Relaxed structures from a DFT study of Co substituting for Al at the Σ11 (113)[1-10] symmetric tilt grain boundary in L12 Al3Sc

They can include metastable forms and reference structures, such as a clean host or a free molecule. Learned potentials proposed many of the starting structures, and made any amorphous part.

A periodic cell (Al131CoSc44, net moment 2 μB), relaxed in r2SCAN with the first 24 atoms held:
176
Lattice="11.5587 0 0 -2.8897 9.5839 0 0 0 27.6791" pbc="T T T"
Al 4.335 4.705 0
Al 10.114 4.705 0
Sc 1.445 4.833 0
Sc 7.224 4.833 0
Al 0.033 9.565 0
Al 2.856 9.565 0
Al 5.812 9.565 0
Al 8.636 9.565 0
Al -0.01 2.573 1.354
Al 2.9 2.573 1.354
Al 5.769 2.573 1.354
Al 8.679 2.573 1.354
Al 1.445 7.404 1.386
Al 7.224 7.404 1.386
Sc -1.445 7.397 1.471
Sc 4.335 7.397 1.471
Sc -1.445 7.397 26.208
Sc 4.335 7.397 26.208
Al -0.01 2.573 26.325
Al 2.9 2.573 26.325
Al 5.769 2.573 26.325
Al 8.679 2.573 26.325
Al 1.445 7.404 26.293
Al 7.224 7.404 26.293
Sc 4.334 0.411 2.618
Sc 10.114 0.411 2.618
Al 1.445 0.464 2.563
Al 7.225 0.465 2.563
Al 0.008 5.189 2.557
Al 2.884 5.19 2.557
Al 5.788 5.189 2.556
Al 8.662 5.19 2.556
Sc 1.446 3.046 3.839
Al 4.337 3.047 3.813
Sc 7.226 3.047 3.839
Al 10.115 3.048 3.814
Al 0.003 7.843 3.857
Al 2.888 7.843 3.857
Al 5.784 7.843 3.856
Al 8.667 7.844 3.857
Sc -1.444 5.658 5.046
Sc 4.338 5.657 5.045
Al 0.004 0.874 5.075
Al 2.887 0.874 5.076
Al 5.782 0.874 5.075
Al 8.668 0.874 5.076
Al 1.447 5.665 5.057
Al 7.226 5.664 5.058
Al 0 3.489 6.311
Al 2.894 3.487 6.312
Al 5.779 3.488 6.312
Al 8.673 3.489 6.312
Al -1.443 8.274 6.319
Sc 1.445 8.28 6.314
Al 4.337 8.272 6.318
Sc 7.227 8.279 6.315
Sc 1.447 1.307 7.55
Al 4.331 1.311 7.545
Sc 7.227 1.304 7.545
Al 10.121 1.312 7.545
Al -0.001 6.092 7.542
Al 2.894 6.092 7.541
Al 5.778 6.091 7.542
Al 8.675 6.091 7.542
Al 1.448 3.925 8.778
Sc 4.331 3.919 8.809
Al 7.227 3.916 8.797
Sc 10.122 3.922 8.809
Al 0.005 8.716 8.785
Al 2.89 8.704 8.777
Al 5.781 8.704 8.777
Al 8.671 8.712 8.784
Al 5.775 1.738 9.999
Al 8.679 1.74 10.002
Al -1.437 6.521 10.04
Sc 1.445 6.53 10.009
Al 4.33 6.522 10.041
Sc 7.225 6.533 10.008
Al 0.05 1.763 10.054
Al 2.84 1.766 10.062
Sc -1.445 9.156 11.225
Sc 4.333 9.167 11.224
Al 0.076 4.311 11.311
Al 2.841 4.336 11.307
Al 5.783 4.393 11.288
Al 8.675 4.388 11.289
Al 1.443 9.119 11.289
Al 7.226 9.12 11.28
Sc 4.336 2.194 12.385
Al 7.233 2.182 12.446
Sc 10.129 2.183 12.389
Co 1.475 2.154 12.465
Al -0.006 7.003 12.482
Al 2.899 6.996 12.479
Al 5.772 7.009 12.482
Al 8.676 7.011 12.486
Al 0.04 0.04 13.804
Al 5.806 0.02 13.836
Al 8.63 0.015 13.837
Al 2.828 0.073 13.787
Sc 1.447 4.766 13.842
Sc 7.227 4.76 13.835
Al -1.441 4.892 13.832
Al 4.334 4.893 13.833
Al 1.427 2.169 15.076
Al 7.209 2.183 15.214
Al -0.011 7.026 15.183
Al 2.894 7.02 15.187
Al 5.767 7.017 15.186
Al 8.675 7.023 15.184
Sc 4.315 2.198 15.295
Sc 10.099 2.197 15.298
Al 0.009 4.395 16.378
Al 2.868 4.397 16.381
Al 5.783 4.399 16.384
Al 8.654 4.401 16.387
Al 1.434 9.132 16.382
Al 7.222 9.13 16.385
Sc -1.451 9.18 16.449
Sc 4.329 9.179 16.45
Al -1.447 6.543 17.637
Al 4.329 6.541 17.637
Al 5.773 1.748 17.679
Al 8.659 1.748 17.682
Al 0.001 1.752 17.665
Al 2.875 1.751 17.666
Sc 1.44 6.545 17.665
Sc 7.221 6.546 17.666
Al 1.439 3.93 18.883
Sc 4.328 3.931 18.869
Al 7.219 3.926 18.88
Sc 10.111 3.93 18.869
Al -0.004 8.716 18.896
Al 2.882 8.716 18.899
Al 5.776 8.714 18.9
Al 8.664 8.716 18.897
Sc 1.441 1.313 20.128
Al 4.328 1.318 20.14
Sc 7.22 1.311 20.137
Al 10.111 1.317 20.14
Al -0.005 6.098 20.136
Al 2.887 6.099 20.137
Al 5.772 6.098 20.135
Al 8.668 6.098 20.135
Al -0.005 3.494 21.366
Al 2.888 3.494 21.367
Al 5.773 3.494 21.366
Al 8.668 3.494 21.367
Al -1.448 8.276 21.359
Sc 1.441 8.282 21.366
Al 4.331 8.275 21.36
Sc 7.221 8.281 21.365
Al 0.001 0.876 22.603
Al 2.884 0.877 22.603
Al 5.779 0.876 22.605
Al 8.665 0.876 22.604
Sc -1.447 5.661 22.632
Al 1.442 5.668 22.623
Sc 4.332 5.662 22.633
Al 7.222 5.668 22.623
Sc 1.443 3.049 23.839
Sc 7.222 3.049 23.838
Al 0 7.845 23.822
Al 2.886 7.844 23.823
Al 5.78 7.845 23.822
Al 8.666 7.845 23.822
Al 4.332 3.05 23.865
Al 10.112 3.049 23.866
Sc 4.333 0.412 25.06
Sc 10.113 0.412 25.06
Al 1.444 0.466 25.118
Al 7.223 0.467 25.118
Al 0.007 5.189 25.122
Al 2.88 5.191 25.123
Al 5.787 5.189 25.122
Al 8.659 5.191 25.122

A periodic cell (Al131CoSc44), relaxed in r2SCAN with the first 24 atoms held:
176
Lattice="11.5587 0 0 -2.8897 9.5839 0 0 0 27.6791" pbc="T T T"
Al 4.335 4.705 0
Al 10.114 4.705 0
Sc 1.445 4.833 0
Sc 7.224 4.833 0
Al 0.033 9.565 0
Al 2.856 9.565 0
Al 5.812 9.565 0
Al 8.636 9.565 0
Al -0.01 2.573 1.354
Al 2.9 2.573 1.354
Al 5.769 2.573 1.354
Al 8.679 2.573 1.354
Al 1.445 7.404 1.386
Al 7.224 7.404 1.386
Sc -1.445 7.397 1.471
Sc 4.335 7.397 1.471
Sc -1.445 7.397 26.208
Sc 4.335 7.397 26.208
Al -0.01 2.573 26.325
Al 2.9 2.573 26.325
Al 5.769 2.573 26.325
Al 8.679 2.573 26.325
Al 1.445 7.404 26.293
Al 7.224 7.404 26.293
Al 0.009 5.19 2.549
Al 2.882 5.189 2.548
Al 5.788 5.189 2.549
Al 8.663 5.19 2.548
Sc 4.334 0.411 2.608
Sc 10.114 0.412 2.611
Al 1.445 0.466 2.554
Al 7.224 0.467 2.553
Sc 1.445 3.048 3.829
Al 4.336 3.048 3.802
Sc 7.226 3.049 3.828
Al 10.115 3.05 3.804
Al 0.003 7.846 3.846
Al 2.888 7.846 3.847
Al 5.782 7.846 3.847
Al 8.667 7.846 3.847
Sc -1.444 5.662 5.032
Al 1.444 5.667 5.04
Sc 4.336 5.662 5.032
Al 7.227 5.668 5.04
Al 0.002 0.875 5.059
Al 2.887 0.875 5.058
Al 5.783 0.875 5.057
Al 8.667 0.876 5.059
Al -0.004 3.491 6.293
Al 2.893 3.49 6.288
Al 5.779 3.492 6.287
Al 8.673 3.493 6.293
Al -1.445 8.275 6.301
Sc 1.444 8.279 6.294
Al 4.336 8.277 6.303
Sc 7.226 8.282 6.295
Sc 1.446 1.308 7.524
Al 4.338 1.312 7.505
Sc 7.225 1.312 7.52
Al 10.112 1.317 7.518
Al -0.002 6.095 7.525
Al 2.894 6.097 7.519
Al 5.78 6.096 7.521
Al 8.67 6.095 7.526
Al 1.449 3.922 8.786
Sc 4.335 3.915 8.751
Al 7.221 3.919 8.788
Sc 10.115 3.928 8.786
Al 0.005 8.714 8.76
Al 2.893 8.715 8.756
Al 5.784 8.721 8.759
Al 8.662 8.719 8.765
Al 0.003 1.747 9.976
Al 2.884 1.742 9.966
Al 5.789 1.741 9.964
Al 8.667 1.744 9.974
Al -1.444 6.542 10.02
Sc 1.445 6.543 9.988
Al 4.335 6.534 9.971
Sc 7.225 6.543 9.992
Al 1.435 9.124 11.248
Sc -1.441 9.184 11.209
Al 0.009 4.402 11.273
Al 2.899 4.376 11.268
Al 5.767 4.381 11.271
Al 8.664 4.404 11.273
Al 7.237 9.141 11.255
Sc 4.334 9.168 11.257
Sc 4.328 2.16 12.335
Al 1.461 2.196 12.441
Al 7.211 2.242 12.422
Sc 10.124 2.214 12.361
Al 2.841 6.946 12.439
Al 5.832 6.959 12.436
Al -0.01 7.009 12.486
Al 8.682 7.019 12.487
Al 0.052 0.039 13.839
Al 2.846 0.029 13.838
Al 5.754 0.14 13.839
Al 8.684 0.153 13.838
Sc 1.434 4.739 13.84
Sc 7.237 4.779 13.838
Al -1.443 4.892 13.838
Co 4.334 7.95 13.838
Al 1.454 2.195 15.235
Al 2.841 6.946 15.239
Al -0.012 7.008 15.191
Al 5.831 6.96 15.241
Al 8.682 7.019 15.19
Sc 4.321 2.161 15.341
Al 7.204 2.242 15.254
Sc 10.117 2.214 15.316
Al 0.008 4.402 16.405
Al 2.896 4.378 16.409
Al 5.766 4.38 16.406
Al 8.662 4.405 16.404
Al 1.433 9.124 16.429
Al 7.235 9.141 16.42
Sc 4.331 9.168 16.42
Sc -1.444 9.184 16.468
Al 0 1.747 17.701
Al 2.881 1.742 17.712
Al 5.785 1.742 17.712
Al 8.665 1.744 17.704
Al -1.446 6.542 17.657
Sc 1.444 6.543 17.689
Al 4.333 6.535 17.706
Sc 7.224 6.543 17.685
Al 1.447 3.922 18.892
Sc 4.333 3.915 18.926
Al 7.218 3.92 18.889
Sc 10.113 3.928 18.892
Al 0.003 8.714 18.916
Al 2.89 8.716 18.922
Al 5.78 8.72 18.918
Al 8.66 8.719 18.913
Sc 1.444 1.309 20.153
Al 4.335 1.313 20.173
Sc 7.223 1.313 20.158
Al 10.111 1.317 20.16
Al -0.004 6.096 20.153
Al 2.891 6.098 20.159
Al 5.778 6.096 20.157
Al 8.668 6.095 20.152
Al -0.005 3.492 21.384
Al 2.89 3.491 21.39
Al 5.777 3.493 21.391
Al 8.671 3.494 21.385
Al -1.447 8.275 21.377
Sc 1.442 8.279 21.385
Al 4.334 8.277 21.374
Sc 7.224 8.282 21.383
Al 0.001 0.876 22.619
Al 2.886 0.875 22.621
Al 5.781 0.875 22.621
Al 8.666 0.876 22.619
Sc -1.446 5.662 22.646
Al 1.442 5.667 22.639
Sc 4.333 5.662 22.647
Al 7.224 5.668 22.638
Sc 1.443 3.048 23.849
Al 0.001 7.846 23.832
Al 2.887 7.846 23.832
Al 5.78 7.846 23.831
Al 8.666 7.846 23.832
Al 4.333 3.049 23.876
Sc 7.224 3.049 23.85
Al 10.113 3.049 23.875
Sc 4.334 0.411 25.07
Sc 10.114 0.411 25.068
Al 1.445 0.466 25.126
Al 7.224 0.467 25.127
Al 0.008 5.189 25.129
Al 2.879 5.19 25.131
Al 5.787 5.188 25.131
Al 8.66 5.191 25.13

A periodic cell (Al131CoSc44, net moment 0.2 μB), relaxed in r2SCAN with the first 24 atoms held:
176
Lattice="11.5587 0 0 -2.8897 9.5839 0 0 0 27.6791" pbc="T T T"
Al 4.335 4.705 0
Al 10.114 4.705 0
Sc 1.445 4.833 0
Sc 7.224 4.833 0
Al 0.033 9.565 0
Al 2.856 9.565 0
Al 5.812 9.565 0
Al 8.636 9.565 0
Al -0.01 2.573 1.354
Al 2.9 2.573 1.354
Al 5.769 2.573 1.354
Al 8.679 2.573 1.354
Al 1.445 7.404 1.386
Al 7.224 7.404 1.386
Sc -1.445 7.397 1.471
Sc 4.335 7.397 1.471
Sc -1.445 7.397 26.208
Sc 4.335 7.397 26.208
Al -0.01 2.573 26.325
Al 2.9 2.573 26.325
Al 5.769 2.573 26.325
Al 8.679 2.573 26.325
Al 1.445 7.404 26.293
Al 7.224 7.404 26.293
Sc 4.346 0.413 2.614
Sc 10.123 0.412 2.615
Al 1.455 0.466 2.557
Al 7.234 0.465 2.557
Al 0.017 5.19 2.551
Al 2.891 5.19 2.554
Al 5.795 5.19 2.552
Al 8.672 5.189 2.552
Sc 1.459 3.049 3.833
Al 4.348 3.05 3.809
Sc 7.237 3.046 3.832
Al 10.129 3.048 3.807
Al 0.018 7.847 3.852
Al 2.9 7.846 3.853
Al 5.794 7.846 3.85
Al 8.682 7.846 3.851
Sc -1.423 5.66 5.033
Sc 4.356 5.662 5.037
Al 7.245 5.665 5.045
Al 0.024 0.876 5.066
Al 2.908 0.876 5.067
Al 5.802 0.875 5.071
Al 8.686 0.874 5.067
Al 1.466 5.669 5.051
Al 0.027 3.495 6.301
Al 2.92 3.495 6.302
Al 5.803 3.493 6.301
Al 8.7 3.489 6.297
Al -1.414 8.275 6.307
Sc 1.476 8.283 6.318
Al 4.363 8.274 6.316
Sc 7.253 8.279 6.301
Sc 1.481 1.311 7.532
Al 4.368 1.319 7.531
Sc 7.255 1.304 7.535
Al 10.147 1.316 7.523
Al 0.031 6.096 7.524
Al 2.923 6.097 7.534
Al 5.802 6.096 7.531
Al 8.71 6.09 7.517
Al 1.486 3.932 8.783
Sc 4.368 3.932 8.794
Al 7.265 3.913 8.776
Sc 10.163 3.935 8.799
Al 0.044 8.718 8.771
Al 2.933 8.708 8.805
Al 5.823 8.715 8.766
Al 8.711 8.721 8.762
Al 0.055 1.749 9.979
Al 5.825 1.747 9.989
Al 8.714 1.746 9.981
Al 2.935 1.752 10.002
Al -1.395 6.545 10.017
Al 4.382 6.539 10.049
Sc 7.287 6.531 9.961
Sc 1.486 6.555 9.998
Al 7.299 9.135 11.233
Sc -1.393 9.177 11.211
Al 0.07 4.43 11.299
Al 2.916 4.415 11.292
Al 5.855 4.387 11.259
Al 8.717 4.393 11.276
Al 1.504 9.128 11.316
Sc 4.392 9.167 11.265
Al 1.503 2.183 12.449
Sc 4.391 2.231 12.376
Al 7.287 2.206 12.431
Sc 10.179 2.189 12.363
Al 5.958 6.969 12.371
Al 0.045 7.025 12.496
Al 8.748 7.001 12.472
Co 4.189 7.687 13.621
Al 0.032 0.003 13.828
Al 2.831 0.031 13.847
Al 8.602 0.017 13.83
Al 5.743 0.069 13.832
Sc 7.244 4.738 13.832
Al -1.451 4.867 13.84
Al 4.303 5.079 13.758
Sc 1.422 4.741 13.854
Al 1.367 2.176 15.222
Al 7.14 2.181 15.216
Al -0.056 7.004 15.184
Al 2.734 6.988 15.24
Al 5.77 6.99 15.193
Al 8.645 7.013 15.175
Sc 4.258 2.204 15.309
Sc 10.027 2.168 15.299
Al -0.044 4.384 16.389
Al 2.828 4.395 16.408
Al 5.736 4.395 16.366
Al 8.621 4.39 16.393
Al 1.381 9.142 16.43
Al 7.185 9.125 16.401
Sc 4.284 9.155 16.415
Sc -1.491 9.172 16.464
Al -0.05 1.74 17.683
Al 2.84 1.744 17.694
Al 5.738 1.737 17.69
Al 8.612 1.735 17.695
Al -1.49 6.536 17.652
Sc 1.395 6.542 17.696
Al 4.283 6.539 17.668
Sc 7.18 6.539 17.661
Al 1.405 3.921 18.892
Sc 4.299 3.921 18.889
Al 7.184 3.923 18.889
Sc 10.073 3.926 18.88
Al -0.036 8.716 18.913
Al 2.851 8.72 18.914
Al 5.739 8.717 18.903
Al 8.622 8.712 18.906
Sc 1.408 1.308 20.141
Al 2.86 6.096 20.147
Al 5.745 6.098 20.139
Al 8.635 6.093 20.144
Al 4.302 1.316 20.157
Sc 7.189 1.315 20.153
Al 10.074 1.316 20.152
Al -0.038 6.093 20.15
Al -0.031 3.492 21.376
Al 2.865 3.492 21.377
Al 5.75 3.495 21.378
Al 8.643 3.495 21.378
Al -1.475 8.274 21.37
Sc 1.416 8.279 21.378
Al 4.307 8.276 21.365
Sc 7.196 8.281 21.373
Al -0.019 0.875 22.612
Al 2.866 0.877 22.612
Al 5.76 0.876 22.614
Al 8.645 0.876 22.612
Sc -1.467 5.661 22.642
Al 1.423 5.665 22.633
Sc 4.313 5.662 22.636
Al 7.203 5.667 22.63
Sc 1.43 3.047 23.844
Sc 7.209 3.049 23.846
Al -0.013 7.846 23.828
Al 2.873 7.845 23.828
Al 5.767 7.845 23.825
Al 8.653 7.845 23.827
Al 4.319 3.05 23.869
Al 10.099 3.049 23.872
Sc 4.324 0.412 25.065
Sc 10.103 0.411 25.064
Al 1.435 0.466 25.122
Al 7.214 0.467 25.124
Al -0.001 5.188 25.126
Al 2.871 5.191 25.126
Al 5.777 5.188 25.125
Al 8.651 5.191 25.127
